First-principles data

When the reaction MoH2(EtCp)2* → MoH2(cyclo[C(CH2CH2)CHCHCHCH])(EtCp)* + H* on Mo(110) precovered with 9.1 O per nm² (simulation cell of 1.75 nm² in the surface plane) is calculated with harmonic transition-state theory on optB88-vdW//rev-vdW-DF2 (remark: the same calculation in rev-vdW-DF2 missed its lab check on clean surfaces' barriers; may be too fast, as any rise to the separated fragments isn't counted), the decadic logarithm of the reactive sticking coefficient at 300 °C in the absence of blocking by the layer is 0.0.

When the reaction RuOF4* → RuF4* + O* on Ru(0001) precovered with 5.9 CH3 per nm² (1.02 nm² cell) is calculated with harmonic transition-state theory on optB88-vdW//rev-vdW-DF2 (remark: the same calculation in rev-vdW-DF2 missed its lab check on clean surfaces' barriers; any barrier to entering the layer is left out; may be too fast, as any rise to the separated fragments isn't counted), the decadic logarithm of the reactive sticking coefficient at 300 °C in the absence of blocking by the layer is 0.0.